Computed values

crystal & system & functional & remark & result \\
\hline
(2×1) Si(100) with Cl on every dimer atom, one each & etch step (*Ge)(*Si)SiCl2 + Cl2(g) → (*Si)SiCl3 + *GeCl (Cl2 breaking the Si-Ge back bond; once the site has reacted with 1 Cl2; Ge in place of one of the site's Si neighbours), 1.18 nm² supercell & r2SCAN+rVV10 & not checked against measurements; includes the strain of a crowded layer & adsorption energy before reaction (negative if bound) -0.16 eV; reaction energy from the separated reactants to the product -2.46 eV \\
NH$_{2}$-covered α-cristobalite SiO$_{2}$(101) (4.9 groups per 100 Å²) & reaction N-H* + Si2Cl6 → N-Si(SiCl3)Cl2* + HCl (first ligand exchange; SiCl3 = trichlorosilyl), 1.63 nm² supercell & RPBE//r2SCAN+rVV10 & not checked against measurements; the surface is metastable, as it has a lower form & adsorption energy before reaction (negative if bound) 0.75 eV; reaction energy with both reactants and products at infinite separation 0.85 eV; energy change from the separated reactants to the separated products, at the energetically preferred site found 0.63 eV; reaction energy ΔE, separated reactants → adsorbed products (before desorption) 0.91 eV; E$_{des}$ of the gaseous product -0.06 eV \\